Compound & Space group & Method & Remark & Top optical phonon [cm⁻¹] \\
\hline
TiMo2CrB4 & Amm2, #38 & PET-OMat-S (machine-learned potential) & without LO-TO splitting & 785 \\
BiScO3 & P4mm & MACE-MPA-0 (machine-learned potential) & without LO-TO splitting & 599 \\